| Compound | Symmetry | Case | Functional | Surface energy σ [J/m2] |
|---|---|---|---|---|
| Pb3Sn3S2Se4 | P-3m1 | (10-10) surface, 10.9 Å film | r²SCAN | 0.32 |